According to optB88-vdW//rev-vdW-DF2, the dissociation of adsorbed CHCCHO into adsorbed CHCCO and H on Rh(100) (remark: not checked against measurements) has a reaction energy (each species adsorbed separately) of 0.00 eV.

At the r²SCAN+rVV10//rev-vdW-DF2 level, the elementary step H<sub>2</sub>O<sub>2</sub>* → OOH* + H* on Ir(111) precovered with 1.9 cyclopentadienyl groups per nm² (1.61 nm² of surface per periodic cell) (remark: not checked against measurements; an adsorbed state may be short-lived; the layer has a lower arrangement that the search missed) shows a reaction energy (each species adsorbed separately) of -0.38 eV.